HSE06 with spin–orbit coupling run on Hg0.5Zn0.5S/Hg0.25Zn0.5Cd0.25S on ZnSe(001) finished: conduction band discontinuity ΔE_c (positive if higher in Hg0.25Zn0.5Cd0.25S) = 0.289 eV, valence band discontinuity ΔE_v (positive if higher in Hg0.5Zn0.5S) = 0.149 eV, calculated band gap E_g of Hg0.5Zn0.5S = 1.580 eV, calculated band gap E_g of Hg0.25Zn0.5Cd0.25S = 2.018 eV
r2SCAN+rVV10 with HSE06 band edges run on MgAg(111)/rhombohedral Al2O3(0001) stack (remark: this method failed a lab check: a barrier's change between two metals on one substrate) finished: n-SBH = 3.74 eV, p-SBH = 4.46 eV
r2SCAN+rVV10 run on ScPt(110)/InGaSb2(100) [zincblende (110)] interface finished: shortest interatomic distance across the interface = 2.72 Å, interface dipole potential = -0.77 eV
r2SCAN+rVV10 run on P63/mmc Sc2O2S(0001) on R-3m Ca2Pt3O8(0001) finished: work of interfacial separation = 0.51 J/m^2, shortest interatomic distance across the interface = 2.37 Å, interface dipole potential = 0.97 eV
r2SCAN+rVV10 with HSE06 band edges run on Pb(111) in contact with zircon-type YVO4(110) finished: n-SBH = 0.33 eV
r2SCAN+rVV10 with HSE06 band edges run on SmSI(0001)/Si3Ge(110) [diamond structure (100)] heterojunction (remark: 4f levels left out) finished: valence band discontinuity ΔE_v (positive if higher in SmSI) = -2.16 eV, conduction band discontinuity ΔE_c (positive if higher in SmSI) = 0.19 eV
r2SCAN+rVV10 with HSE06 band edges run on Fm-3m BaO(100) on Pnma Sb2S3(100) finished: valence band discontinuity ΔE_v (positive if higher in BaO) = 1.01 eV, conduction band discontinuity ΔE_c (positive if higher in BaO) = 2.45 eV
r2SCAN+rVV10 with HSE06 band edges run on I-42d CuGaSe2(110) on P-4m2 AlInP2(100) [zincblende (110)] finished: valence band discontinuity ΔE_v (positive if higher in CuGaSe2) = 0.29 eV, conduction band discontinuity ΔE_c (positive if higher in CuGaSe2) = -0.54 eV